Simulation summary

clean Ag(111), reaction TiCl4 → TiCl3* + Cl* (dissociative adsorption), 1.15 nm² cell | rev-vdW-DF2//r2SCAN+rVV10 (remark: not checked against measurements) | adsorption energy before reaction (negative if bound): -0.48 eV | reaction energy (from the separated reactants to the product): -0.12 eV
the reaction Ru(PhEt)(chd)* → Ru(PhEt)* + chd* on Ru(10-15) precovered with 1.2 PhEt per nm², 1.69 nm² cell, PhEt: ethylbenzene, chd: 1,3-cyclohexadiene | harmonic transition-state theory on rev-vdW-DF2 (remark: this method missed its lab check on clean surfaces' barriers; an adsorbate's ring lies on the surface, and has nearly left its metal; close to its periodic image, so may depend on the cell's size; may be too fast, as any rise to the separated fragments isn't counted) | log10 of the forward rate constant in s⁻¹ (200 °C): 7.4 | log10 of the forward rate constant in s⁻¹ (300 °C): 8.4 | log10 of the forward rate constant in s⁻¹ (400 °C): 9.0